DFT results

Calculations on a Ru atom (bonded to 4 W of the surface) of reacted RuO4 (split into Ru (on W) and 4 × O (on W)) on adsorbate-free W(110) (areal coverage of 0.88 per square nanometer) with r²SCAN on r²SCAN+rVV10 geometries (remark: other products may be lower) yield a Ru Bader charge (ground state) of -0.47 e, a Q_Bader of Ru (final state, incl. core-hole charge) of -0.57 e and a change in adsorbate Bader electron population from the ground state to the core-hole state (overestimates electron transfer) of 1.10.

Calculations on a surface Ru atom (bonded to 9 Ru, and to Cl of the adsorbate; 1.2 Å below the adsorbate-free surface's top heavy atom) beside reacted HCl (split into Cl (on Ru) and H (on Ru)) on Ru(0001), with a quarter layer of O in hcp hollows (2×2) (coverage 0.99 per nm²) with r²SCAN on r²SCAN+rVV10 geometries (remark: other products may be lower) yield a Ru Bader charge (ground state) of 0.11 e and a Q_Bader of Ru (final state, incl. core-hole charge) of -0.18 e.

With DFT-r2SCAN, we obtain for Ru migration by the vacancy mechanism in Cu (Fm-3m) (on Cu's site, paired with a vacancy of Cu) a net Bader charge of the Ru atom in the transition state of -0.02 e, a transition-state ruthenium magnetic moment of 1.43 Bohr magnetons, a transition-state relaxation volume of 0.5 Å3 and a closest Ru-Cu contact in the saddle-point configuration of 2.41 Å.

Calculations on Ru migration by the interstitial mechanism in CoSi2 (Fm-3m) with DFT-r2SCAN yield a ruthenium Bader net charge in the minimum-energy state of -0.80 e, a local magnetic moment on Ru in the most stable configuration of 0.0 Bohr magnetons, a ΔV_rel (ground state) of 8.7 Å3, a minimum Ru-Si distance in the ground state of 2.44 Å and a minimum Ru-Co distance in the ground state of 2.63 Å.